Simulation summary

Tetrakis(ethylmethylamido)hafnium adsorbed on hydroxyl-covered (-111) face of monoclinic-phase HfO2 with 2.3 singly coordinated and 2.3 bridging OH species per nm² (1.31 nm² cell) was studied in r²SCAN+rVV10, where its closest N···Hf contact, N of the molecule to Hf of the surface equals 2.31 Å, its closest Hf···O contact, Hf of the molecule to O of the surface equals 2.39 Å, its maximum relative elongation of the molecule's Hf–N bonds on adsorption equals 11 % and its Bader charge of the adsorbate equals 0.14 e.